Simulation summary

- Al2Ti2Hf (P4/mbm): r2SCAN+SOC DOS within ~0.2 eV of EF 0.961 states/eV per atom
- TaSr2O4 (I4/mmm), (100) surface, 8.0 Å film: r2SCAN meta-GGA DOS within ~0.2 eV of EF 0.368 states/eV per atom
- Tl2Li3Br5 (C2/m), neutral Li vacancy (4-fold site), 30-atom cell: r2SCAN meta-GGA average displacement of first-nearest-neighbor atoms away from the defect site 0.130 angstrom, largest atomic shift in the host crystal 0.215 angstrom
- TaSiTe (P4/nmm): optB88-vdW DOS within ~0.2 eV of EF 0.427 states/eV per atom
- CuAg2Co (R3m), (11-20) surface, 5.4 Å film: EAM (force field) E_surf 1.28 J/m2
- TiCaN2 (Pmmn), (100) surface, 7.2 Å film: optB88-vdW ionization energy 3.89 eV
- Ca3Mg4La (P4/mmm): HSE06 hybrid DFT calculated bandgap 0.00 eV
- YRhPtSi2 (Cmme), Lu substituting for Y, 1 in 6: r2SCAN+SOC substitution energy 0.37 eV
- Tl2BeSiTe4 (I-42m), (100) surface, 8.3 Å film: r2SCAN meta-GGA EA 4.78 eV
- GaIn7Se8 (R3m), nanosheet, 2 layers: HSE06+D3 average nearest-neighbor distance 2.594 angstrom, geometric thickness (center to center of the outermost atoms) 13.90 angstrom, average layer spacing d_avg 8.493 angstrom
- Ga5Au2, (001) surface slab, about 10 Å thick (on the ordered crystal's own axes), with Cu for the outermost Au: HSE06 hybrid DFT (remark: doubtful) DOS within ~0.2 eV of EF 0.229 states/eV per atom
- AlPd2LaMg (P4/nmm), (100) surface, 6.4 Å film: r2SCAN meta-GGA WF 3.57 eV
- AlIrBaO6 (P312), (11-20) surface, 7.6 Å film: r2SCAN+D3(BJ) EA 5.80 eV
- RhIrTiMg (F-43m), neutral Ti-on-Ir antisite defect, 32-atom cell: SCAN+rVV10 DOS within ~0.4 eV of EF 0.413 states/eV per atom
- α-V2O5, (100) surface, 7.1 Å film: DFT-LDA (remark: doubtful: it includes the strain energy of another functional's geometry) E_surf 0.62 J/m2
- Zr4PtSi (P4/mcc), (101) surface, 8.3 Å film: HSE06 hybrid DFT (remark: doubtful: it includes the strain energy of another functional's geometry) E_surf 1.91 J/m2
- AgLa2P2O (C2/m), (110) surface, 12.1 Å film: r2SCAN meta-GGA ionization energy 3.09 eV
- AlAg2 (P4/nmm), (001) surface, 12.0 Å film: HSE06 hybrid DFT DOS within ~0.2 eV of EF 0.405 states/eV per atom
- Rb2CaZn2Se4 (C2/m): SevenNet-l3i5 (machine-learned potential) V/N 29.4 Å3/atom
- Sn2Ge3SeTe4 (Imm2), (100) surface, 8.4 Å film: PET-OMat-S (machine-learned potential) E_surf 0.19 J/m2
- Ta2O5 (Cmmm), neutral Au interstitial, 28-atom cell: r2SCAN meta-GGA largest atomic shift in the host crystal 0.506 angstrom
- PdBaN (P42/mmc), C at the N position, 1 in 8: HSE06 hybrid DFT DOS within ~0.4 eV of EF 0.342 states/eV per atom
- Sn3Pb4S4Se3 (Cm), neutral S vacancy (site 4 of 4), 42-atom cell, from the pure elements: DFT (PBEsol) defect formation energy 2.18 eV
- ZnRu2YLa (Cm), Hf at the Y position, 1 in 6: r2SCAN+SOC DOS within ~0.4 eV of EF 0.707 states/eV per atom